Simulation summary

We ran optB88-vdW//rev-vdW-DF2 on CH<sub>3</sub>N(CH<sub>3</sub>)CHCH(CH<sub>3</sub>)O* on Ni/Si-terminated NiSi(111) (remark: the same calculation in rev-vdW-DF2 missed its lab check) and found that its formation energy ΔE<sub>f</sub> with respect to gaseous CH<sub>4</sub>, H<sub>2</sub>O, NH<sub>3</sub> and H<sub>2</sub> is 2.53 eV.
When wurtzite AlN with B on 8.33% of the cation sites, with the dopants filling adjacent basal planes in turn (stress-free, Al44B4N48 cell, single domain) is calculated with PBEsol (remark: the same calculation in r2SCAN+rVV10 missed its lab check), the d<sub>33</sub> is 5.8 pm/V, the d<sub>31</sub> is -2.4 pm/V, the d<sub>15</sub> is -2.6 pm/V and the d33,f piezo coefficient of a clamped thin film (c-axis direction) is 4.35 pm/V.
We ran r²SCAN+rVV10 on HfCl4 adsorbed on a full inhibitor layer of aniline (bound by aniline + OH* → C6H6N* + H2O; 4.5 per nm²) on a-Al<sub>2</sub>O<sub>3</sub> slab with 7.2 surface OH per nm² (1.11 nm² of surface per supercell) (remark: not checked against measurements; one patch of a glass that a learned potential made; the slab has a lower form) and found that its adsorption energy of the intact molecule, negative when bound is -0.33 eV.
When a rutile TiO<sub>2</sub> supercell (8 formula units) with 1 Sc substituting for Ti and 1 Cl for O (most stable configuration found, cell and ions fully relaxed, Cm symmetry, ideal rutile axes (a ≤ b)) is calculated with r²SCAN+rVV10 (remark: not checked against measurements; the cell is polar, so this may be a frozen ferroelectric's response; undoped rutile TiO2 comes out much too soft; includes local shifts around the defects), the polarization estimated from nominal ionic charges is 16.0 μC cm⁻².
When the etch step (*O)3Si(OCH3) + HF(g) + H2O(g) → (*O)2SiF(OCH3) + *OH + H2O(g) (HF breaking the Si-O back bond, with H2O as the proton's relay) on α-cristobalite SiO2(101) with 4.9 single silanols per nm² (1.63 nm² cell) is calculated with HSE06-D3(BJ)//r²SCAN+rVV10 (remark: not checked against measurements; a better way to the gas may need less; the product is barely a minimum), the energy required to desorb the volatile reaction product is 0.52 eV.
When an O atom (bonded to 1 In and 2 Ga; 3.90 Å from the defect) at an O vacancy (charge +2; the missing O was bonded to 1 In and 1 Ga; nearest metals In at 2.4 Å, Ga at 2.5 Å, In at 3.0 Å, Ga at 3.3 Å and Zn at 3.3 Å) in a-InGaZnO<sub>4</sub> at a low density of 4.75 g/cm³ is calculated with HSE06 on r²SCAN geometries (remark: such values missed their lab check; a learned potential made the glass; includes a lasting rearrangement of the glass), the ¹⁷O NMR quadrupolar coupling parameter C_Q is 5.66 MHz.
We ran HSE06 ΔSCF on r²SCAN geometries on a metal with a share of the trapped electrons at interstitial H (charge -1; with two electrons trapped on metals) in amorphous In-Ga-Zn oxide (In:Ga:Zn = 4:2:3) (remark: not checked against measurements; a learned potential made the glass; without the cell's charged background, about 0.2 eV higher per unit of positive charge; some sites include a lasting rearrangement of the glass; most sites are probably less stable than at charge +1) and found that its Ga 2p XPS binding-energy shift from the element's average in the defect-free film (mean over 4 Ga-occupied sites) is -0.38 eV, its lowest Ga 2p binding energy shift among 4 Ga sites with respect to the Ga average in the defect-free film is -0.58 eV and its ΔBE(Ga 2p) relative to the Ga mean in the defect-free film (max of 4 Ga sites) is -0.17 eV.
When SiHMe3 adsorbed on a free sheet of graphene (coverage 0.77 × 10¹⁴ cm⁻², molecular state) is calculated with RPBE-D3//r²SCAN+rVV10 (remark: not checked against measurements), the adsorbate binding energy E<sub>b</sub> (more negative = stronger binding) is -0.36 eV.
We ran r²SCAN+rVV10 on rev-vdW-DF2 geometries on W single atom + V_S(top) + V_S(bottom), same column, in free-standing 1H-TaS<sub>2</sub> monolayer (remark: not checked against measurements; noisy, as this method makes the sheet falsely magnetic) and found that its out-of-plane migration barrier through the layer from the landing site is 2.58 eV.
We ran RPBE on copper cluster containing 5 atoms, supported on cobalt(0001) (best structure from the search, no reaction with the substrate) (remark: the same calculation in r2SCAN+rVV10 missed its lab check) and found that its energy gain per atom on clustering of isolated adatoms (positive if clustering is favourable) is 0.26 eV, its ΔE for detaching one adatom to infinite separation on the surface is 0.45 eV, its energy per atom above the bulk-metal reference is 0.26 eV, its per-atom atomization energy of the supported cluster, to free atoms and the bare surface is 2.78 eV and its fragmentation energy into adsorbed clusters of 3 and 2 atoms is 0.65 eV.
We ran PBEsol at r²SCAN's lattice on B on Be's site next to a vacancy of Be in wurtzite BeO (P63mc) (charge +1, C1 symmetry, local vibrational mode: the only one, mainly a stretch of O-B) (remark: its lab check passed, but had no case like this; may lie within the host's longitudinal optical band) and found that its mode frequency (harmonic) is 1097 cm-1.
When a C atom (in CH3AlCl; bonded to 3 H and Al) of reacted AlMe2Cl (split into CH3AlCl (on Co and Si) and CH3 (on Si)) on bare CoSi2(111), ending in a Si-Co-Si trilayer (coverage 0.91 per nm²) is calculated with PBEsol ΔSCF on r²SCAN+rVV10 geometries (remark: its lab check passed, but had no case like this; other products may be lower), the C 1s BE (vs. E<sub>F</sub>, one-point calibration to experiment) is 283.48 eV.
When Lu-doped layered hexagonal AlN (8.33% of cation sites, layers held flat) (lattice-matched in plane to wurtzite (0001), biaxially strained by +3%, one SQS supercell (Al<sub>44</sub>Lu<sub>4</sub>N<sub>48</sub>)) is calculated with LDA (remark: not checked against measurements), the cell parameter a is 3.234 Å and the c is 4.280 Å.
We ran r²SCAN on r²SCAN+rVV10 geometries on a surface Ru atom (bonded to 9 Ru, and to N of the adsorbate; 1.2 Å below the adsorbate-free surface's top heavy atom) beside intact adsorbed tBuNH2 on Ru(0001), with a quarter layer of O in hcp hollows (2×2) (coverage 0.99 per nm²) and found that its ground-state partial charge on Ru from Bader analysis is 0.13 e and its Ru Bader charge (core-hole state, incl. hole charge) is -0.16 e.
When a Ga atom (bonded to 5 O at 1.80 to 2.21 Å) in indium gallium oxide (amorphous, 1 In per 1 Ga) (undefected host, quenched structure no. 4) is calculated with LAK on r²SCAN geometries (remark: such values missed their lab check; a learned potential made the glass), the ⁷¹Ga quadrupole coupling C_Q (eQV_zz/h) is 27.2 MHz.
We ran r²SCAN+rVV10 on the etch step (*Si)SiF3 + F(g) → *Si• + SiF4(g) (F• breaking the last Si-Si back bond; once the site has reacted with 2 F2) on Si(100)(2×1)-F, one F atop each dimer atom (periodic surface cell, 1.18 nm² in area) (remark: not checked against measurements) and found that its energy change of reaction, separated reactants to products after desorption is -4.32 eV.
When Pd hopping between interstitial positions in α-Ge (path: the lowest for long-range travel, charge 0) is calculated with r²SCAN (remark: this method missed its lab check), the ΔP<sub>min</sub>, lowest principal value of the transition-state elastic dipole tensor less the orientational average of the ground-state one (P > 0 for expansion) is -2.4 eV, the middle principal value of the elastic dipole difference between the transition state and the orientational average of the ground state, positive for expansion is -1.2 eV and the max. principal value of the migration dipole tensor, transition state minus orientational average of the ground state (> 0 for expansion) is -0.4 eV.
We ran harmonic transition-state theory on RPBE//rev-vdW-DF2 on the reaction Rh(acac)(CO)2* → Rh(CH3C(O)CHC(CH2)O)(CO)2* + H* on Rh(111) precovered with 10.2 O per nm² (1.57 nm² cell, acac: acetylacetonate) (remark: may be too fast, as any rise to the separated fragments isn't counted; the reactant is unbound in this method, so this means little) and found that its log₁₀ of the forward rate constant k<sub>f</sub> (s⁻¹) at 200 °C is -3.8, its log₁₀ of the forward rate constant k<sub>f</sub> (s⁻¹) at 300 °C is -1.0 and its log₁₀ of the forward rate constant k<sub>f</sub> (s⁻¹) at 400 °C is 1.1.
We ran scalar-relativistic ωB97M-V on the Te + Te system (two neutral atoms in free space) (head-on impact, CM-frame energies, lowest electronic state obtained) (remark: not checked against measurements) and found that its distance of closest approach at 1000 eV is 0.744 Å and its distance of closest approach at 3000 eV is 0.534 Å.
When a N<sub>O</sub> center in sinoite (Si<sub>2</sub>N<sub>2</sub>O) (charge +1, spin 1, about Cs symmetry, nucleus: N with 3 Si at 1.69 to 1.74 Å, 2.79 Å from the atom with the most spin, mean of 2 alike) is calculated with r²SCAN on HSE06 geometries (remark: HSE06, which gave the structure, may spread the hole too far), the ¹⁴N nuclear quadrupole coupling constant is -1.53 MHz and the Voronoi spin population of the atom is 0.062 electrons.
When an isolated pair of neutral O and Cs atoms (lowest electronic state found, head-on collision, by centre-of-mass energy) is calculated with scalar-relativistic Hartree-Fock (remark: not checked against measurements), the distance of closest approach at 1 eV is 1.809 Å, the distance of closest approach at 3 eV is 1.644 Å, the distance of closest approach at 10 eV is 1.397 Å, the distance of closest approach at 30 eV is 1.180 Å, the distance of closest approach at 100 eV is 0.942 Å and the distance of closest approach at 300 eV is 0.707 Å.
We ran r²SCAN ΔSCF on r²SCAN+rVV10 geometries on a C atom (in C6H19N2Si, which has no bond to the surface; bonded to 3 H and N; C-N 1.46 Å) of reacted SiMe2(NMe2)2 (turned into C6H19N2Si (with H from the slab, with no bond to the surface)) on TiN(111), with a full layer of O in the places of the next N, and H on one O in three (coverage 1.08 per nm²) (remark: not checked against measurements; an idealized termination; other products may be lower; the hole is probably overscreened in this small cell; a charge-transfer final state, so the main line may lie higher) and found that its ΔBE(C 1s) vs. C bonded to 3 H and N in Me2Si(NMe2)2(g) after adding Φ of the adsorbate-free surface is -0.32 eV and its final-state (screening) part of the C 1s shift (relative to C bonded to 3 H and N in gaseous SiMe2(NMe2)2, after adding the adsorbate-free surface's work function) is -1.47 eV.
When gaseous SnMe3(SMe) (name: (methanethiolato)trimethyltin) is calculated with r²SCAN-D4//ωB97X-D3(BJ) (remark: not checked against measurements; the ion is at best metastable), the electron affinity E(optimized neutral) − E(optimized anion) is 0.05 eV and the anion vertical detachment energy is 1.33 eV.
We ran r²SCAN-D4//ωB97X-D3(BJ) on the gas-phase dissociative electron attachment e⁻ + IrMe(CO)4 → IrMe(CO)3⁻ + CO (remark: not checked against measurements) and found that its thermochemical threshold E<sub>th</sub>(0 K) is -0.34 eV.
We ran optB88-vdW//rev-vdW-DF2 on C<sub>6</sub>H<sub>6</sub>-covered W(110) (slab area 1.14 × 10⁻¹⁴ cm² per cell) (remark: not checked against measurements) and found that its E<sub>ads</sub> per adsorbate at 0.9 nm⁻² (average, negative = bound) is -2.29 eV, its E<sub>ads</sub> per adsorbate at 1.8 nm⁻² (average, negative = bound) is -2.26 eV, its E<sub>ads</sub> per adsorbate at 2.6 nm⁻² (average, negative = bound) is -1.84 eV and its E<sub>ads</sub> per adsorbate at 3.5 nm⁻² (average, negative = bound) is -1.35 eV.
We ran HSE06 on tetragonal P42/nmc Hf<sub>0.5</sub>Zr<sub>0.5</sub>O<sub>2</sub> with Be substituting 9.38% of the cation sites and charge-compensating vacancies on 4.69% of the O sites (fully relaxed, single Zr<sub>15</sub>Hf<sub>14</sub>Be<sub>3</sub>O<sub>61</sub> SQS) (remark: the same calculation in r2SCAN+rVV10 missed its lab check; the tetragonal cell is distorted, and is tetragonal only on average) and found that its mean static dielectric constant at fixed strain is 32.0, its lowest principal static dielectric constant at constant strain is 23.8, its median principal value of the static relative permittivity tensor, constant strain is 31.4 and its highest principal static k value at fixed strain is 40.8.
We ran PBE0-D3(BJ)//ωB97X-D3(BJ) on the gas-phase dissociative ionization e⁻ + Ta(tBu)Cl4 → Ta(tBu)Cl3⁺ (rearranged) + Cl + 2 e⁻ (remark: not checked against measurements) and found that its thermochemical threshold E<sub>th</sub>(0 K) is 10.09 eV.
We ran TASK on r²SCAN geometries on the coherent twin boundary with (111) as the twin plane in InSb (No. 216) (rotational twin, ε<sub>xx</sub> = ε<sub>yy</sub> = +2% (x, y in the twin plane), one twin every 34 Å) (remark: not checked against measurements) and found that its calculated BGN is 0.060 eV, its valence band edge shift with respect to the perfect crystal is 0.055 eV and its conduction-band-edge shift with respect to the defect-free crystal, ΔE<sub>CBM</sub> is -0.005 eV.
We ran ωB97M-V//ωB97X-D3(BJ) on the gas-phase dissociation NiMe2⁻ → NiMe⁻ + CH3 (remark: not checked against measurements; a ground state's spin is unsure) and found that its dissociation energy (T = 0 K) is 3.05 eV.
When the aqueous cleavage of the Ge-Ge bond of Ge(GeH3)(OH)2-GeH3 (a cluster model of germanium) by HF2⁻ with NH4⁺ (3 further explicit waters, etchant at 1 mol/L, its parts already together, direct path with no adduct) is calculated with ωB97M-V/SMD//B3LYP-D4 (remark: this method missed its lab check; ωB97M-V's barriers for Ge and SiGe are far above those from measured etch rates), the gas-phase electronic term ΔE‡_gas of the Gibbs energy of activation at 25 °C is 25.4 kJ/mol, the continuum solvation component of the Gibbs free energy barrier at 25 °C is 29.2 kJ/mol, the ZPE correction to the activation free energy at 25 °C is 10.2 kJ/mol, the thermal enthalpy term in the activation free energy at 25 °C is -4.9 kJ/mol and the entropy correction (-TΔS) to the Gibbs activation energy at 25 °C is 65.2 kJ/mol.
When the Vac<sub>O</sub>–H<sub>i</sub> pair in hexagonal La<sub>2</sub>O<sub>3</sub> (charge -2, spin 3/2, on the O site with 4 La at a mean 2.39 Å, about C3v symmetry, nucleus: H with 4 La at 2.33 to 2.44 Å, part of the defect, 3.63 Å from the atom with the most spin) is calculated with DD-PBE0 on HSE06 geometries (remark: the ground state is unsure), the ¹H isotropic hyperfine coupling constant is -6.11 MHz, the axial component b of the ¹H hyperfine tensor (with A∥ = a + 2b) is 1.85 MHz and the Voronoi spin population of the atom is 0.319 electrons.
When the elementary step CH<sub>2</sub>C(O)CHCHCHCH* + * → CHCHCHCHC(CH)O* + H* on Ir(211) is calculated with optB88-vdW//rev-vdW-DF2 (remark: not checked against measurements), the Δ<sub>r</sub>E for separately adsorbed species is -0.19 eV.